Mg3HgSe2Te2 (Amm2) / PBEsol / onset of strong absorption (10 per μm): 2.113 eV / reflectance at 589 nm: 26.93 % / refractive index at 589 nm: 3.082 / extinction coefficient at 589 nm: 0.457 / refractive index at 193 nm: 1.864 / extinction coefficient at 193 nm: 2.281
β-AgAlO2, ε_[010] = +1.5%, uniaxial / PBEsol / onset of strong absorption (10 per μm): 3.459 eV / reflectance at 589 nm: 13.50 % / refractive index at 589 nm: 2.142 / extinction coefficient at 589 nm: 0.183 / refractive index at 193 nm: 2.021 / extinction coefficient at 193 nm: 0.891
Mg2Ta2O7 (#12), under uniaxial strain of -1.5% in the [100] direction, other dimensions fixed / r2SCAN / onset of strong absorption (10 per μm): 5.080 eV / reflectance at 589 nm: 10.24 % / refractive index at 589 nm: 1.941 / extinction coefficient at 589 nm: 0.000 / refractive index at 193 nm: 2.250 / extinction coefficient at 193 nm: 0.524
Y2Ga4ScAlN8 (Amm2) / r2SCAN50 / onset of strong absorption (10 per μm): 6.337 eV / reflectance at 589 nm: 12.89 % / refractive index at 589 nm: 2.121 / extinction coefficient at 589 nm: 0.000 / refractive index at 193 nm: 2.703 / extinction coefficient at 193 nm: 0.175
Cd3Ga3Si2SbO14 (P321) / TASK / onset of strong absorption (10 per μm): 5.388 eV / reflectance at 589 nm: 7.095 % / refractive index at 589 nm: 1.726 / extinction coefficient at 589 nm: 0.000 / refractive index at 193 nm: 1.895 / extinction coefficient at 193 nm: 0.240
CoPS (#29) / mBEEF / onset of strong absorption (10 per μm): 2.203 eV / reflectance at 589 nm: 45.29 % / refractive index at 589 nm: 5.104 / extinction coefficient at 589 nm: 0.251 / refractive index at 193 nm: 1.996 / extinction coefficient at 193 nm: 2.127
Al2B6N5P3 (#156), ε_[1-100] = +2%, uniaxial / r2SCAN0 / onset of strong absorption (10 per μm): 5.016 eV / reflectance at 589 nm: 17.94 % / refractive index at 589 nm: 2.470 / extinction coefficient at 589 nm: 0.000 / refractive index at 193 nm: 3.170 / extinction coefficient at 193 nm: 0.583
Ga3Al5PAs7 (#6) / HSE06 / onset of strong absorption (10 per μm): 3.113 eV / reflectance at 589 nm: 27.89 % / refractive index at 589 nm: 3.238 / extinction coefficient at 589 nm: 0.015 / refractive index at 193 nm: 1.934 / extinction coefficient at 193 nm: 2.982
Cd4Hf3SnO12 (P-1), -3% uniaxial strain along [001] / HSE06 / onset of strong absorption (10 per μm): 5.073 eV / reflectance at 589 nm: 11.91 % / refractive index at 589 nm: 2.054 / extinction coefficient at 589 nm: 0.000 / refractive index at 193 nm: 2.563 / extinction coefficient at 193 nm: 0.427
Cu2C2N2SeS (P3m1) / r2SCAN / onset of strong absorption (10 per μm): 3.337 eV / reflectance at 589 nm: 17.30 % / refractive index at 589 nm: 2.424 / extinction coefficient at 589 nm: 0.001 / refractive index at 193 nm: 1.630 / extinction coefficient at 193 nm: 0.712
Sn2MgO3 (#31), +1% (001) biaxial strain / PBEsol / onset of strong absorption (10 per μm): 1.448 eV / reflectance at 589 nm: 28.43 % / refractive index at 589 nm: 3.036 / extinction coefficient at 589 nm: 0.824 / refractive index at 193 nm: 1.552 / extinction coefficient at 193 nm: 1.116
LaSn2TaO6 (#225) / r2SCAN / onset of strong absorption (10 per μm): 2.855 eV / reflectance at 589 nm: 25.07 % / refractive index at 589 nm: 2.991 / refractive index at 193 nm: 1.450 / extinction coefficient at 193 nm: 1.664
LaBiAl2O6 (#164) / PBEsol / onset of strong absorption (10 per μm): 3.767 eV / reflectance at 589 nm: 16.28 % / refractive index at 589 nm: 2.353 / extinction coefficient at 589 nm: 0.000 / refractive index at 193 nm: 2.290 / extinction coefficient at 193 nm: 0.938
orthorhombic CaZrO3, ε_[010] = +1.6%, uniaxial / HSE06 / onset of strong absorption (10 per μm): 5.898 eV / reflectance at 589 nm: 11.28 % / refractive index at 589 nm: 2.011 / extinction coefficient at 589 nm: 0.000 / refractive index at 193 nm: 2.807 / extinction coefficient at 193 nm: 0.475 [lab value: unstrained CaZrO3 (orthorhombic perovskite, Pnma): refractive index = 2.05 (at 589 nm, least principal value)]
Ba2ZrPbO6 (#12) / PBEsol / onset of strong absorption (10 per μm): 3.219 eV / reflectance at 589 nm: 17.54 % / refractive index at 589 nm: 2.442 / extinction coefficient at 589 nm: 0.000 / refractive index at 193 nm: 2.236 / extinction coefficient at 193 nm: 1.466
BeO (#136), +1% (100) biaxial strain / HSE06 / onset of strong absorption (10 per μm): 9.740 eV / reflectance at 589 nm: 5.708 % / refractive index at 589 nm: 1.628 / extinction coefficient at 589 nm: 0.000 / refractive index at 193 nm: 1.724 / extinction coefficient at 193 nm: 0.000 [lab value: unstrained BeO (hexagonal, P63mc): refractive index = 1.72 (at 589 nm)]